Q: What does harmonic transition-state theory on rev-vdW-DF2 give for oxygen atom transfer from adsorbed CoO(Me-amd) to the Co(0001) surface leaving adsorbed Co(Me-amd) (Me-amd: N,N'-dimethylacetamidinate) (remark: this method missed its lab check on barriers)?
A: The log10 kf(200 °C) in s⁻¹ is 2.5, the log10 kf(300 °C) in s⁻¹ is 4.2, the log10 kf(400 °C) in s⁻¹ is 5.4 and the common logarithm of the rate constant of the back reaction in s⁻¹ per site, at 300 °C and unit coverages is 6.0.

Task: estimate the harmonic transition-state theory on r²SCAN+rVV10//rev-vdW-DF2 result for breakdown of RuCl(CO)2 already adsorbed on ruthenium (0001) into RuCl(CO)* and CO* (remark: the same calculation in rev-vdW-DF2 missed its lab check on barriers).
Answer: log10 kf(200 °C) in s⁻¹ 11.8, log10 kf(300 °C) in s⁻¹ 12.0, log10 kf(400 °C) in s⁻¹ 12.1 and common logarithm of the rate constant of the back reaction in s⁻¹ per site, at 300 °C and unit coverages 7.4

Task: estimate the harmonic transition-state theory on rev-vdW-DF2 result for the surface reaction RhCl(CO)2* + H* ⟶ Rh(CO)2* + HCl* on the Rh(111) slab (remark: this method missed its lab check on barriers; no saddle, and the path may rise further).
Answer: log10 of the forward rate coefficient in s⁻¹ per surface site at 200 °C, for unit coverages of the reactants -2.5, log10 of the forward rate coefficient in s⁻¹ per surface site at 300 °C, for unit coverages of the reactants 0.7, log10 of the forward rate coefficient in s⁻¹ per surface site at 400 °C, for unit coverages of the reactants 2.9 and common logarithm of the rate constant of the back reaction in s⁻¹ per site, at 300 °C and unit coverages 10.6

Task: estimate the harmonic transition-state theory on RPBE//rev-vdW-DF2 result for the reaction Mo((CH3)3CN)2* + O* → Mo(CH3C(CH2)(CH3)N)((CH3)3CN)* + OH* on Mo(110) (remark: a ligand is bound by another atom than usual).
Answer: log10 of the forward rate coefficient in s⁻¹ per surface site at 200 °C, for unit coverages of the reactants -2.0, log10 of the forward rate coefficient in s⁻¹ per surface site at 300 °C, for unit coverages of the reactants 0.6, log10 of the forward rate coefficient in s⁻¹ per surface site at 400 °C, for unit coverages of the reactants 2.4 and common logarithm of the rate constant of the back reaction in s⁻¹ per site, at 300 °C and unit coverages 5.9

Q: What does harmonic transition-state theory on r²SCAN+rVV10//rev-vdW-DF2 give for the reaction NH* + O* → OH* + N* on Si-terminated TaSi2(10-12) (remark: the same calculation in rev-vdW-DF2 missed its lab check on barriers; the surface itself rearranges)?
A: The log10 of the forward rate coefficient in s⁻¹ per surface site at 200 °C, for unit coverages of the reactants is 1.0, the log10 of the forward rate coefficient in s⁻¹ per surface site at 300 °C, for unit coverages of the reactants is 3.1, the log10 of the forward rate coefficient in s⁻¹ per surface site at 400 °C, for unit coverages of the reactants is 4.6 and the common logarithm of the rate constant of the back reaction in s⁻¹ per site, at 300 °C and unit coverages is 10.9.

Q: What does harmonic transition-state theory on r²SCAN+rVV10//rev-vdW-DF2 give for the elementary step Al(C2H5)F* + * → AlF* + C2H5* on Al-terminated RuAl(100) (remark: the same calculation in rev-vdW-DF2 missed its lab check on barriers)?
A: The log10 kf(200 °C) in s⁻¹ is 3.6, the log10 kf(300 °C) in s⁻¹ is 5.2, the log10 kf(400 °C) in s⁻¹ is 6.4 and the common logarithm of the rate constant of the back reaction in s⁻¹ per site, at 300 °C and unit coverages is 10.7.

Q: What does harmonic transition-state theory on r²SCAN+rVV10//rev-vdW-DF2 give for Si–N bond scission (SiN* → N* + Si*) on Si-terminated C54-TiSi2(111) (remark: the same calculation in rev-vdW-DF2 missed its lab check on barriers)?
A: The log10 kf(200 °C) in s⁻¹ is 6.0, the log10 kf(300 °C) in s⁻¹ is 7.2 and the log10 kf(400 °C) in s⁻¹ is 8.0.

Task: estimate the harmonic transition-state theory on r²SCAN+rVV10//rev-vdW-DF2 result for the reaction Ir(cyclo[CCH2CH2CHCHCH2CH2CH])(EtCp)* → Ir(EtCp)* + cyclo[CCH2CH2CHCHCH2CH2CH]* on Ir(111) (remark: the same calculation in rev-vdW-DF2 missed its lab check on barriers; no saddle was found on the path).
Answer: log10 kf(200 °C) in s⁻¹ -0.6, log10 kf(300 °C) in s⁻¹ 2.0, log10 kf(400 °C) in s⁻¹ 3.9 and common logarithm of the rate constant of the back reaction in s⁻¹ per site, at 300 °C and unit coverages 0.3